r²SCAN predicts that a neutral Ga-on-Cu antisite defect (4-fold site) in YCu₂Ga₂ (space group P4/nmm) (30-atom supercell) has a mean outward shift of the defect site's first shell of neighbours of 0.091 Å and a largest shift of a host atom of 0.093 Å.

r²SCAN predicts that a neutral Sc vacancy (next to 4 Cu, 3 Ru, 6 Sc and 1 Zn) in Sc₄RuCu₂Zn (space group R-3m) (32-atom supercell) has a mean outward shift of the defect site's first shell of neighbours of -0.022 Å and a largest shift of a host atom of 0.208 Å.

r²SCAN gives a neutral In-on-Rh antisite defect in Zr₂Rh₂In (space group P4/mbm) (30-atom supercell) a mean outward shift of the defect site's first shell of neighbours of 0.072 Å and a largest shift of a host atom of 0.177 Å.

r²SCAN predicts that a neutral As-on-Te antisite defect (site 2 of 2) in La₈AsP₃Te₄ (space group R-3m) (32-atom supercell) has a mean outward shift of the defect site's first shell of neighbours of -0.148 Å and a largest shift of a host atom of 0.150 Å.

r2SCAN+rVV10 predicts that a neutral W-on-Mo antisite defect in WTiMo₂Te₈ (space group P-6m2) (48-atom supercell) has a mean outward shift of the defect site's first shell of neighbours of 0.000 Å and a largest shift of a host atom of 0.007 Å.

r²SCAN predicts that a neutral Ca-on-Ir antisite in Ca2TiIr3 (space group P63/mmc) (36-atom cell) has a mean outward shift of the defect site's first shell of neighbours of 0.125 Å and a largest shift of a host atom of 0.286 Å.

r²SCAN gives a neutral B-on-Rh antisite in Ti2Rh6B (space group Fm-3m) (36-atom cell) a mean outward shift of the defect site's first shell of neighbours of -1.007 Å and a largest shift of a host atom of 1.007 Å.

r²SCAN gives a neutral Hf vacancy in rock-salt HfC (space group Fm-3m) (54-atom cell) (remark: doubtful: the cell's symmetry or starting geometry may have kept it from a lower structure) a mean outward shift of the defect site's first shell of neighbours of 0.103 Å and a largest shift of a host atom of 0.103 Å.

r²SCAN predicts that a neutral Hf vacancy (14-fold site) in Hf6Zr2Mn (space group P-62m) (27-atom cell) (remark: doubtful: a label or description may not fit the structure that was computed) has a mean outward shift of the defect site's first shell of neighbours of -0.350 Å.

r²SCAN gives a neutral Nb vacancy in TaNbRu6 (space group I4/mmm) (32-atom cell) a mean outward shift of the defect site's first shell of neighbours of -0.104 Å and a largest shift of a host atom of 0.166 Å.

r²SCAN predicts that a neutral Cr-on-Tl antisite defect in TlCrF₆ (space group R-3) (32-atom supercell) has a mean outward shift of the defect site's first shell of neighbours of -0.241 Å and a largest shift of a host atom of 0.326 Å.

r²SCAN gives a neutral Mg vacancy (12-fold site) in SrMg₈Zn₄ (space group C2/m) (26-atom supercell) a mean outward shift of the defect site's first shell of neighbours of -0.038 Å and a largest shift of a host atom of 0.095 Å.

r²SCAN predicts that a neutral Li vacancy (site 2 of 2) in lithium tetrathiophosphate (space group Pmn2₁) (32-atom supercell) has a mean outward shift of the defect site's first shell of neighbours of -0.093 Å and a largest shift of a host atom of 0.221 Å.

r²SCAN gives a neutral N-on-C antisite defect in Ti₃HfCN₃ (space group Pm-3m) (32-atom supercell) a mean outward shift of the defect site's first shell of neighbours of 0.037 Å and a largest shift of a host atom of 0.037 Å.

GGA-PBEsol gives a neutral Al-on-Sb antisite defect in ordered AlP₀.₂₅As₀.₂₅Sb₀.₅ (space group Amm2) (48-atom supercell) a mean outward shift of the defect site's first shell of neighbours of -0.064 Å and a largest shift of a host atom of 0.317 Å.

r²SCAN gives a neutral Pt-on-Ga antisite defect in Mg₄Pt₂GaSi (space group P-6m2) (32-atom supercell) a mean outward shift of the defect site's first shell of neighbours of 0.146 Å and a largest shift of a host atom of 0.146 Å.

r²SCAN gives a neutral Si vacancy in Mg₃RhAl₃Si₂ (space group P31m) (54-atom supercell) a mean outward shift of the defect site's first shell of neighbours of 0.009 Å and a largest shift of a host atom of 0.056 Å.

r²SCAN predicts that a neutral Nb vacancy in Ta₂NbC₃ (space group P-3m1) (48-atom supercell) has a mean outward shift of the defect site's first shell of neighbours of 0.040 Å and a largest shift of a host atom of 0.088 Å.

r²SCAN predicts that a neutral Se vacancy (next to 2 Cd and 2 Mg) in MgCd₂Se₃ (space group Imm2) (30-atom supercell) has a mean outward shift of the defect site's first shell of neighbours of -0.238 Å and a largest shift of a host atom of 0.716 Å.

GGA-PBEsol predicts that a neutral Ru vacancy in RuNi₆Cu (space group P4/mmm) (32-atom supercell) has a mean outward shift of the defect site's first shell of neighbours of -0.034 Å and a largest shift of a host atom of 0.034 Å.

rVV10 gives a neutral Cl vacancy (2-fold site) in FeCl4 (space group Cmmm) (40-atom cell) a mean outward shift of the defect site's first shell of neighbours of 0.155 Å and a largest shift of a host atom of 0.219 Å.

r²SCAN predicts that a neutral Si vacancy (next to 9 Mo and 1 Ni) in Mo9NiSi6 (space group C2) (32-atom cell) has a mean outward shift of the defect site's first shell of neighbours of -0.036 Å and a largest shift of a host atom of 0.261 Å.

r²SCAN gives a neutral Ta vacancy (next to 6 Co and 6 Ru) in Ta₂NbRu₄Co₅ (space group Pm) (24-atom supercell) a mean outward shift of the defect site's first shell of neighbours of -0.093 Å and a largest shift of a host atom of 0.248 Å.

GGA-PBEsol predicts that a neutral vanadium-on-Sr antisite defect in SrAgVO₄ (space group P2₁/m) (28-atom supercell) has a mean outward shift of the defect site's first shell of neighbours of -0.350 Å and a largest shift of a host atom of 1.319 Å.

r²SCAN predicts that a neutral Ge-on-Cu antisite defect in YCuMnGe₂ (space group I-4m2) (25-atom supercell) has a mean outward shift of the defect site's first shell of neighbours of 0.145 Å and a largest shift of a host atom of 0.147 Å.

r²SCAN gives a neutral Sr vacancy (8-fold site) in Sr2AlGeAs (space group P-1) (30-atom cell) a mean outward shift of the defect site's first shell of neighbours of -0.203 Å and a largest shift of a host atom of 1.042 Å.

GGA-PBEsol predicts that a neutral Pb-on-Ti antisite defect in BaPbTi₂O₆ (space group Amm2) (30-atom supercell) has a mean outward shift of the defect site's first shell of neighbours of 0.143 Å and a largest shift of a host atom of 0.204 Å.

r2SCAN+D3(BJ) predicts that a neutral Se vacancy (site 3 of 5) in ordered GaTe₀.₃₇₅Se₀.₆₂₅ (space group Cm) (32-atom supercell) has a mean outward shift of the defect site's first shell of neighbours of -0.122 Å and a largest shift of a host atom of 0.602 Å.

r²SCAN predicts that a neutral F vacancy in Rb₂MgMnF₆ (space group Fm-3m) (40-atom supercell) has a mean outward shift of the defect site's first shell of neighbours of -0.027 Å and a largest shift of a host atom of 0.099 Å.

r²SCAN gives a neutral Sn-on-Zn antisite defect in Rh₂ZnSn₄ (space group R-3m) (28-atom supercell) a mean outward shift of the defect site's first shell of neighbours of 0.058 Å and a largest shift of a host atom of 0.101 Å.

r²SCAN gives a neutral Ti vacancy (site 1 of 5) in Ti5Pt4NiGe5 (space group Cm) (45-atom cell) a mean outward shift of the defect site's first shell of neighbours of -0.055 Å and a largest shift of a host atom of 0.064 Å.

r²SCAN gives a neutral Rh vacancy (next to 10 Rh and 2 V) in VRh₇ (space group Fm-3m) (32-atom supercell) a mean outward shift of the defect site's first shell of neighbours of -0.046 Å and a largest shift of a host atom of 0.114 Å.